According to HSE06 hybrid DFT, Rb3Th2PuSe6 [C2/m] has a calculated energy gap of 0.0 eV.
At the r2SCAN meta-GGA level, Sc7Zr2 [Cmcm] shows a calculated energy gap of 0.0 eV.